When a Br atom (bonded to Br; accepting an H bond from O) of intact adsorbed Br2 on hydroxylated monoclinic HfO2(-111) surface (2.3 terminal OH/nm², 2.3 bridging OH/nm²) (adsorption density 0.76 nm⁻²) is calculated with r2SCAN ΔSCF on r2SCAN+rVV10 geometries (remark: its lab check passed, but had no case like this), the Br 3d5/2 BE (vs. E_vac of the adsorbate-free surface, one-point calibration to experiment) is 74.51 eV.

When the band of the bend of OH bonded to Si (mixed with the motion of the slab's own bonds; Si-O stretch of OH bonded to Si; one mode per cell) at the reacting site before the step O-H* + SiMe3(OEt) → O-SiMe3* + EtOH on a-SiO2 (4.1 OH/nm²) (A_cell = 1.5 nm²) is calculated with rev-vdW-DF2 (remark: not checked against measurements; one small patch, and a learned potential made the glass; less sure, as it couples to atoms that were held), the IR intensity per cell with the field normal to the surface is 72 km/mol.